* the gas-phase protolysis Hf(CH3O)4 + HCl → Hf(CH3O)3Cl + CH3OH: PW6B95-D3(BJ)//ωB97X-D3(BJ) (remark: the same calculation in ωB97M-V missed its lab check on transition metals' reaction enthalpies) reaction enthalpy at 298 K -37.2 kJ/mol